Calculated properties

* ZnV3O8 (Iba2): r2SCAN+U energy of a vacancy of O in a face 3.84 eV
* Ba2GdMoO6 (C2/m): r2SCAN+U energy of a vacancy of O in a face 4.32 eV